Calculated properties

1. orthorhombic Sc6Au5Ga [Cmmm], (010) slab, 7.1 Å film: HSE06 computed bandgap energy 0.0 eV
2. trigonal ordered AlP0.25As0.75 [P3m1], (11-20) slab, 6.0 Å film: SCAN+rVV10 computed bandgap energy 1.3 eV